We ran r²SCAN+rVV10 on Au2SnTe3 [C2/m] and found that its average Bader volume of Au is 25.9 Å^3, its average Bader volume of Sn is 24.6 Å^3 and its average Bader volume of Te is 34.0 Å^3. We ran DFT-r2SCAN on Ca6Ga2Bi [Immm] and found that its average Bader volume of Ca is 19.4 Å^3, its average Bader volume of Ga is 47.4 Å^3 and its average Bader volume of Bi is 64.3 Å^3. When Sr2Au2Al [C2/m] is calculated with DFT-r2SCAN, the average Bader volume of Sr is 21.1 Å^3, the average Bader volume of Au is 38.7 Å^3 and the average Bader volume of Al is 13.8 Å^3. When Mg6InBi5 [P-1] is calculated with r²SCAN+rVV10, the average Bader volume of Mg is 8.3 Å^3, the average Bader volume of In is 40.0 Å^3 and the average Bader volume of Bi is 47.1 Å^3. We ran DFT-r2SCAN on CuAgAuZn2 [Cmcm] and found that its average Bader volume of Cu is 12.3 Å^3, its average Bader volume of Ag is 16.9 Å^3, its average Bader volume of Au is 19.8 Å^3 and its average Bader volume of Zn is 12.4 Å^3. When RbCeNiS3 [Cmcm] is calculated with r²SCAN+rVV10, the average Bader volume of Rb is 27.0 Å^3, the average Bader volume of Ce is 18.4 Å^3, the average Bader volume of Ni is 13.2 Å^3 and the average Bader volume of S is 29.9 Å^3. When Ba4Au3Br [Cmmm] is calculated with DFT-r2SCAN, the average Bader volume of Ba is 30.6 Å^3, the average Bader volume of Au is 46.1 Å^3 and the average Bader volume of Br is 41.9 Å^3. We ran DFT-r2SCAN on Sr8Ag [I4/mmm] and found that its average Bader volume of Sr is 46.8 Å^3 and its average Bader volume of Ag is 64.9 Å^3.